DFT results

Crystal  Space group  Case  Theory  Remark  Result
non-crystalline Ga-Zn oxide of metal composition Ga:Zn = 1:1  -  Zn atom (neighbours O at 1.93, 2.00 and 2.02 Å; H at 1.96 Å; nearest metal Ga at 2.92 Å; 1.96 Å from the defect) at an O vacancy holding one H (charge 0; as H on metal; the missing O was bonded to 2 Ga and 1 Zn; nearest metals Ga at 1.8 Å, Zn at 2.0 Å, Ga at 2.9 Å, Zn at 3.0 Å and Zn at 3.1 Å)  DFT (r2SCAN)  not checked against measurements; a learned potential made the glass; the isotropic part lacks core polarization; this form is never the stable one in HSE06  a$_{iso}$(⁶⁷Zn) 83.5 MHz; principal ⁶⁷Zn HFCC (smallest in magnitude) 75.1 MHz; ⁶⁷Zn hyperfine tensor eigenvalue of second-largest magnitude 82.1 MHz; largest-magnitude principal value of the ⁶⁷Zn hyperfine tensor 93.3 MHz
Si self-diffusion along the Σ5 (310)[001] symmetric tilt grain boundary in diamond-cubic Si  -  charge 0  DFT (r2SCAN)  not checked against measurements; not relaxed in its magnetic state; a lower path may exist  diffusion barrier of the Si vacancy along [001] 1.67 eV
clean Cu(111)  -  Cl atom (bonded to B, and to Cu of the surface) of intact adsorbed BCl2, θ = 1.14 nm⁻²  r²SCAN ΔSCF on r²SCAN+rVV10 geometries  its lab check passed, but had no case like this  E$_B$(Cl 2p3/2) (E$_F$ = 0, calibrated to one experimental line) 199.07 eV
B20 CoSi(001) / 4 atomic planes of hcp Ru(0001) / B20 CoSi(001) junction  -  bottom-to-top order, 5:15:5 commensurate interface supercell (surface cells per layer), max. strain 1.7%, layer-to-layer twist of close-packed rows 3°, then 3°  DFT (r2SCAN)  an idealized interface  interlayer spacing (between the Ru and the upper CoSi) 2.33 Å; shortest Ru-Si nearest-neighbor distance between the Ru film and the top CoSi 2.30 Å; shortest Ru-Co nearest-neighbor distance between the Ru film and the top CoSi 2.32 Å
gas-phase dissociative electron attachment e⁻ + TeCl(NMe2) → TeCl + NMe2⁻  -  -  CCSD(T)//ωB97X-D3(BJ)  not checked against measurements  thermochemical onset at 0 K 1.52 eV
layered hexagonal AlN alloyed with Ca and Ge (12.5% and 12.5% of the cation sublattice, respectively), flat layers imposed  -  σ = 0, single SQS configuration, Al$_{36}$Ca$_6$Ge$_6$N$_{48}$  r²SCAN+rVV10  -  V/N$_{cation}$ 21.14 Å^3; axial ratio 1.269
monoclinic HfO2  P21/c  Ir on Hf's site, in its lowest form at each charge  hybrid DFT (HSE06)  not checked against measurements  lowest diagonal component of the elastic dipole tensor in its principal axes, for charge state -1 and a Fermi level at the valence band edge (positive if it swells the crystal) -7.0 eV; elastic dipole P$_{mid}$ (intermediate eigenvalue, positive for outward expansion of the crystal), charge -1, E$_F$ = VBM 0.1 eV; most positive principal value of the elastic dipole tensor for charge state -1, Fermi level pinned at the VBM (positive for an expansive defect) 6.3 eV
the aqueous cleavage of the Si-N bond of Si(NH2)3-NHSiF3 (a cluster model of silicon nitride) by HF  -  3 further explicit waters, etchant at 1 mol/L, associative path  ωB97M-V/SMD//B3LYP-D4  this method missed its lab check  relative electronic energy of the pre-reactive complex (separated reactants set to zero) -54.8 kJ/mol; electronic energy of the first transition state (Si-F bond formation) relative to the separated reactants -40.7 kJ/mol; electronic energy of the first intermediate (adduct) relative to the separated reactants -123.5 kJ/mol; ΔE$_{elec}$ of transition state TS2 (2-fold H transfer) vs. separated reactants -78.9 kJ/mol; electronic energy of the adduct intermediate IM2 with respect to the separated reactants -86.7 kJ/mol; electronic energy of the third transition state relative to the separated reactants (Si-O forms and H transfer) -43.7 kJ/mol
HF adsorbed on a free monolayer of WS2  -  coverage 0.72 per nm², intact  HSE06-D3//r²SCAN+rVV10  not checked against measurements  adsorption energy (negative if bound) -0.16 eV
Cu$_2$O(100) with 5.6 bridging OH per 100 Å² (model for the native oxide on copper)  -  reaction C6H11* + H2 → C6H12 + H* at a full inhibitor layer of 3-hexyne (bound by hexyne + H* → C6H11*; 2.8 per nm²), 10 Pa gas pressure, 1.43 nm² cell  transition-state theory on HSE06-D3(BJ)//r²SCAN+rVV10  r2SCAN+rVV10 missed its lab check on layers' densities and losses; a spin crossing wasn't calculated; with estimated vibrations  log10(k/s⁻¹) from the adsorbed state at 250 °C -12.7
two H at a single O vacancy site in amorphous In Ga Zn oxide with In, Ga and Zn in the atomic ratio 5:1:3  -  mean across sites  DD-PBE0  a learned potential made the glass; not checked against measurements; a larger cell would probably lower r2SCAN's barrier at most sites  lowest energy barrier for converting two metal-bonded hydrogen atoms into one metal-bonded hydrogen and a hydroxyl group in a single hop (charge state 0) 1.38 eV; lowest single-step barrier for H$_2$ formation from two metal-bound H atoms in charge state 0 1.17 eV
t-phase HfO$_2$ (P42/nmc) with 6.25% Ca (cation-site basis) and 3.12% compensating O vacancies (O-site basis)  -  σ = 0, single SQS configuration, Hf$_{30}$Ca$_2$O$_{62}$  DFT (LDA)  the same calculation in r2SCAN+rVV10 missed its lab check; the tetragonal cell is distorted, and is tetragonal only on average  average clamped static dielectric constant 27.9; ε$_{min}$^S (static, smallest principal value) 24.6; intermediate principal low-frequency dielectric constant at constant strain, ionic plus electronic 26.8; largest eigenvalue of the static dielectric tensor at fixed strain 32.4
MeOH adsorbed on AlN(0001), with NH2 on three in four of the top Al atoms and NH3 on the rest  -  coverage 1.00 per nm², intact  r²SCAN+rVV10  not checked against measurements; the slab has an unscreened polarization field  adsorption energy (negative if bound) -0.43 eV
quartz (silicon(IV) oxide)  P3$_2$21, No. 154  As at the Si position neighboring H at an interstitial site ($\mathrm{As_{Si}}$–$\mathrm{H_{i}}$), spin magnetic moments of 1 and 0 μB in charge states +1 and 0, respectively, metastable in charge state +1  hybrid DFT (HSE06)  it has rearranged away from the named sites; one charge is never the lowest (negative U); such values missed their lab check  luminescence band width at 0 K for capture of an electron by the defect with charge +1 0.58 eV
bare Mo(110)  -  Mo atom (in Cl3Mo; bonded to 3 Cl, and to 3 Mo of the surface) of the adsorbed product of the step MoCl4* → MoCl3* + Cl* (earlier: MoCl5 dissociates at its bond to Cl), coverage 0.89 per nm²  RPBE ΔSCF on r²SCAN+rVV10 geometries  not checked against measurements; the product may have lower forms; less sure for a transition metal in a compound  Mo 3d5/2 core-level shift vs. Mo bonded to 6 C in gaseous molybdenum hexacarbonyl (adsorbate-free surface work function added) -2.65 eV
interstitial O in amorphous InGaZnO4  -  at a site where it rests at charge 0 as a peroxide ion, with O bonded to Ga at 1.91 Å, In at 2.13 Å, and O bonded to In at 2.19 Å, In at 2.33 Å  HSE06 (relaxed in HSE06)  a learned potential made the glass; not checked against measurements, and a related check on crystals missed; the RPA puts such levels lower in energy; one site in one model; includes a lasting rearrangement of the glass  (0/2−) thermodynamic transition level below the conduction band edge 1.03 eV
the gas-phase dissociative ionization e⁻ + ZnMe(nBu) → Zn(nBu)⁺ + CH3 + 2 e⁻  -  -  B2GP-PLYP-D3(BJ)//ωB97X-D3(BJ)  not checked against measurements  thermochemical onset at 0 K 9.78 eV
clean Ru(0001) vs. SiOCH modelled as methylated a-SiO$_2$ with 2.8 Si-CH$_3$/nm² and 1.4 OH/nm²  -  initial uptake of bis(ethylcyclopentadienyl)ruthenium after the inhibitor N,N-dimethylaniline (100 Pa; a layer with a one-molecule gap in each cell wherever it stays), p$_{precursor}$ = 10 Pa  transition-state theory on optB88-vdW//r²SCAN+rVV10 (no better than guessing on published processes)  r2SCAN+rVV10 missed its lab check on sticking probabilities; first steps on ideal surfaces, not a film's selectivity; one patch of a glass that a learned potential made; the slab may have a lower form; this approach missed its lab check on selectivity; uptake on Ru(0001) is rough; uptake on SiOCH may be too high  orders of magnitude by which uptake on Ru(0001) is faster than on SiOCH at 250 °C 14.7; orders of magnitude by which uptake on Ru(0001) is faster than on SiOCH at 350 °C 12.4
cubic Al (aluminium)  Fm-3m, No. 225  cleavage along a (111) plane decorated with O interstitials, O coverage 3.63 atoms nm⁻² or 1 per 4 primitive 1×1 cells, no net cell charge, cleavage through a 2.30 Å interlayer gap  PBEsol on rescaled r²SCAN geometries  not checked against measurements  change in rigid work of separation per O atom relative to the pure crystal -0.84 eV; peak cohesive stress in unrelaxed cleavage, approximated by the stress at r2SCAN's peak-stress opening 10.2 GPa; relative change in maximum cleavage stress with respect to the pristine crystal, estimated at the separation where the r²SCAN traction peaks -16.0 %
orthorhombic Ru$_2$P (diruthenium phosphide)  Pnma, No. 62  -  optB88-vdW//rev-vdW-DF2  not checked against measurements; has imaginary modes  enthalpy of formation at 298 K from solid Ru and black phosphorus (harmonic approximation) -0.332 eV per atom
3C-SiC crystal (F-43m) with 1.8×10²¹ antimony atoms per cubic centimeter incorporated on 3.7% of its silicon sites  -  periodically repeated neutral dopants, lattice constants fixed at the undoped r2SCAN values, no SOC  LAK on r²SCAN geometries  not checked against measurements  Fermi energy measured from the bottom of the conduction band in the dopant-free host with as many added electrons and a uniform neutralizing background 0.699 eV
GaN (gallium mononitride)  -  nitrogen monovacancy (V_N), defect charge +1, conc. 1E20 cm-3, w/o free-carrier scattering, directional avg.  HSE06 (partly with r²SCAN force constants) + T-matrix and Boltzmann transport  the same calculation in r2SCAN missed its lab check on dopants that give free carriers; the defect's scattering is probably a little low; a lower structure may have been missed; this charge state may not be the stable one  lattice thermal conductivity (LTC) at T = 200 K 142 W/(m K); lattice thermal conductivity (LTC) at T = 400 K 77.4 W/(m K); lattice thermal conductivity (LTC) at T = 600 K 56.1 W/(m K)
protonolysis reaction IrF$_6$(g) + HI(g) → IrF$_5$I(g) + HF(g)  -  -  PW6B95-D3(BJ)//ωB97X-D3(BJ)  the same calculation in ωB97M-V missed its lab check on transition metals' reaction enthalpies; strong spin-orbit coupling is left out  H(products) − H(reactants) at 298 K -81.0 kJ/mol
bare α-Al2O3(0001)  -  O atom (bonded to C, and to Al of the surface; accepting an H bond from O) of intact adsorbed acetylacetone (enol), coverage 0.73 per nm²  PBEsol ΔSCF on r²SCAN+rVV10 geometries  not checked against measurements; at best metastable, as a reacted form is lower; less sure, as electrons probably drifted into a level that the hole pulls down  O 1s XPS chemical shift from O bound to C in gas-phase acetylacetone (Hacac) 0.68 eV